DFT results

GW (G0W0 from PBE) run on orthorhombic GeTiO₃ in No. 38 finished: calculated E_g^dir = 4.196 eV
HSE06@PBE run on trigonal Te finished: calculated E_g^dir = 0.583 eV; vs experiment: band gap 0.33 eV (0 K)
HSE06@PBE run on PtTe₂, 2D form finished: calculated E_g^dir = 1.448 eV
r2SCAN run on SrMgSeTe in R3m finished: calculated E_g^dir = 2.502 eV
r2SCAN run on SnPtTe4, sheet (remark: doubtful: the gap is so narrow that the bands may be crossed or inverted) finished: calculated E_g^dir = 0.625 eV
HSE06@PBE run on GaSe, sheet finished: calculated E_g^dir = 2.817 eV
r2SCAN run on antifluorite PbMg₂, at 4.5 GPa finished: calculated E_g^dir = 1.157 eV
PBEsol run on Mg6CdZnO8 in P4/mmm, +1.5% biaxial strain in the (001) plane finished: calculated E_g^dir = 2.715 eV
GLLB-SC run on monoclinic Ga₂AlInS₆ in No. 8, +1.5% uniaxial strain along [010] finished: calculated E_g^dir = 2.952 eV
GW (G0W0 from PBE) run on γ-In₂S₃ in No. 164 finished: calculated E_g^dir = 1.707 eV; vs experiment: In2S3 (β, tetragonal, spinel type, I41/amd): smallest direct gap 2.03 eV
HSE06 run on tetragonal TiBaO₃ in No. 99, +0.8% uniaxial strain along [001] finished: calculated E_g^dir = 3.843 eV; vs experiment: unstrained TiBaO3 (tetragonal, P4mm): smallest direct gap 3.05 eV (single crystal, 298 K, from k^2 extrapolation, optical absorption edge)
GFN1-xTB (tight binding) run on PtSe₂, 2D form finished: calculated E_g^dir = 1.243 eV